Calculated properties

harmonic transition-state theory on rev-vdW-DF2 gives H elimination from adsorbed Rh(hfac)(CO)$_2$, Rh(hfac)(CO)$_2$* → Rh(CF$_3$C(O)CC(CF$_3$)O)(CO)$_2$* + H*, on Rh(111) at an Al precoverage of 11.4 nm⁻² (1.57 nm² cell, hfac: hexafluoroacetylacetonate) (remark: this method missed its lab check on clean surfaces' barriers; the surface itself rearranges; it may split as it lands; the layer has a lower arrangement that the search missed; the layer rearranges into a higher form than its reference, and a lower one may exist; the search may have missed a lower arrangement of the layer; may be too fast, as any rise to the separated fragments isn't counted) a log10 of the forward rate constant in s⁻¹ (200 °C) of -8.6, a log10 of the forward rate constant in s⁻¹ (300 °C) of -4.8 and a log10 of the forward rate constant in s⁻¹ (400 °C) of -2.2. harmonic transition-state theory on optB88-vdW//rev-vdW-DF2 gives the reaction CH3OH* → CH3O* + H* on Mo/Si-terminated tetragonal MoSi2(110) (remark: the same calculation in rev-vdW-DF2 missed its lab check on barriers) a log10 of the forward rate constant in s⁻¹ (200 °C) of 4.5, a log10 of the forward rate constant in s⁻¹ (300 °C) of 5.9, a log10 of the forward rate constant in s⁻¹ (400 °C) of 6.9, a log10 of the backward rate constant in s⁻¹ (300 °C, per site at unit coverages) of 0.7 and a log10 of the reaction probability per collision from the gas (300 °C) of -2.8. harmonic transition-state theory on RPBE//rev-vdW-DF2 predicts that the decomposition of AlH(CH$_3$)$_2$* to Al(CH$_3$)$_2$* + H* over Al/Ni-terminated NiAl(110) in the presence of coadsorbed CH$_2$CHCH$_2$ (3.2 nm⁻²) (surface cell area 0.94 nm²) has a log10 of the forward rate constant in s⁻¹ (200 °C) of 10.9, a log10 of the forward rate constant in s⁻¹ (300 °C) of 11.3, a log10 of the forward rate constant in s⁻¹ (400 °C) of 11.6 and a log10 of the reaction probability per collision from the gas (300 °C, if the layer doesn't block it) of -4.4. harmonic transition-state theory on RPBE//rev-vdW-DF2 gives the decomposition of SiH$_3$CH$_3$* to SiH$_2$CH$_3$* + H* over Ni/Si-terminated NiSi(111) in the presence of coadsorbed CH$_2$CHCH$_2$ (1.7 nm⁻²) (surface cell area 1.16 nm²) (remark: the reactant is unbound in this method, so this means little) a log10 of the forward rate constant in s⁻¹ (200 °C) of 9.6, a log10 of the forward rate constant in s⁻¹ (300 °C) of 9.9 and a log10 of the forward rate constant in s⁻¹ (400 °C) of 10.2.